Relaxed structures from a DFT study of the reaction TiCpCl3* → Ti(cyclo[CCHCHCHCH])Cl3* + H* on Al-terminated γ-TiAl(110) precovered with 7.3 CH3 per nm²

They can include metastable forms and reference structures, such as a clean host or a free molecule. Learned potentials proposed many of the starting structures, and made any amorphous part.

A slab (Al48C10H30Ti36), relaxed in rev-vdW-DF2 with the first 48 atoms held:
124
Lattice="12.1905 0 0 -4.0635 11.2331 0 0 0 27.5" pbc="T T F"
Al 0 1.404 6
Al 4.064 1.404 6
Al 8.127 1.404 6
Al 0 4.212 6
Al 4.064 4.212 6
Al 8.127 4.212 6
Al 0 7.021 6
Al 4.064 7.021 6
Al 8.127 7.021 6
Al 0 9.829 6
Al 4.064 9.829 6
Al 8.127 9.829 6
Ti 2.032 0 7.404
Ti 6.095 0 7.404
Ti 10.159 0 7.404
Ti 2.032 2.808 7.404
Ti 6.095 2.808 7.404
Ti 10.159 2.808 7.404
Ti -2.032 5.617 7.404
Ti 2.032 5.617 7.404
Ti 6.095 5.617 7.404
Ti -2.032 8.425 7.404
Ti 2.032 8.425 7.404
Ti 6.095 8.425 7.404
Al 0 1.404 8.808
Al 4.064 1.404 8.808
Al 8.127 1.404 8.808
Al 0 4.212 8.808
Al 4.064 4.212 8.808
Al 8.127 4.212 8.808
Al 0 7.021 8.808
Al 4.064 7.021 8.808
Al 8.127 7.021 8.808
Al 0 9.829 8.808
Al 4.064 9.829 8.808
Al 8.127 9.829 8.808
Ti 2.032 0 10.212
Ti 6.095 0 10.212
Ti 10.159 0 10.212
Ti 2.032 2.808 10.212
Ti 6.095 2.808 10.212
Ti 10.159 2.808 10.212
Ti -2.032 5.617 10.212
Ti 2.032 5.617 10.212
Ti 6.095 5.617 10.212
Ti -2.032 8.425 10.212
Ti 2.032 8.425 10.212
Ti 6.095 8.425 10.212
Al 4.07 1.386 11.604
Al 8.123 1.428 11.615
Al -0.02 4.193 11.595
Al 4.058 4.222 11.613
Al 4.076 7.003 11.573
Al 8.134 7.05 11.646
Al -0.009 9.786 11.576
Al 4.072 9.841 11.574
Al 8.142 9.868 11.607
Al -0.006 1.413 11.731
Al 8.139 4.214 11.659
Al -0.023 6.985 11.68
Ti 2.11 8.322 12.927
Ti 2.037 11.185 12.906
Ti 6.028 2.836 12.988
Ti 6.109 5.643 12.969
Ti 6.047 8.487 12.961
Ti 2.189 2.772 13.102
Ti 2.079 5.552 13.088
Ti 10.111 5.63 13.109
Ti -2.099 8.446 13.145
Ti -1.899 11.205 13.113
Ti 10.01 0.113 13.183
Ti 10.003 2.789 13.287
Al -0.004 4.135 14.145
Al 0.259 9.755 14.165
Al 7.959 9.894 14.218
Al 4.153 7.034 14.286
Al 3.922 9.756 14.269
Al 7.735 1.401 14.36
Al 0.187 1.399 14.533
Al 0.079 7.07 14.539
Al 7.852 7.043 14.614
Al 4.283 1.352 14.671
Al 7.462 4.184 14.833
Al 4.674 4.294 14.857
H 2.473 3.236 15.049
C 1.804 4.178 15.022
H 2.417 5.147 15.049
H 9.909 5.436 15.143
C 10.468 4.438 15.16
H 9.714 3.647 15.348
C -2.479 9.818 15.257
H 10.055 0.221 15.417
C 9.503 1.195 15.4
H -1.893 8.875 15.403
H -1.807 10.704 15.384
H 10.163 1.937 15.861
H 1.45 4.157 16.071
H -1.216 4.516 16.143
H 8.724 1.028 16.189
H -3.114 9.859 16.17
C 0.274 1.479 16.558
C 0.063 6.92 16.554
C 7.834 7.394 16.604
C 4.278 1.111 16.675
C 7.838 3.999 16.806
C 4.384 4.642 16.814
H 7.446 8.405 16.814
H 1.331 1.401 16.859
H 0.524 5.998 16.946
H 4.093 0.062 16.964
H 11.919 0.655 17.048
H -0.117 2.415 16.993
H -0.956 6.986 16.97
H 0.647 7.76 16.966
H 5.265 1.39 17.081
H 8.299 3.036 17.078
H 3.391 5.045 17.063
H 5.12 5.403 17.122
H 7.148 6.689 17.096
H 8.82 7.302 17.089
H 3.523 1.728 17.189
H 8.479 4.795 17.21
H 6.878 4.049 17.34
H 4.547 3.749 17.436
